DFT results

HSE06 gives PbTiSiO5 (space group #15) a calculated band gap of 3.20 eV. PBE gives TlCuS2 (space group #33) a calculated band gap of 0.00 eV.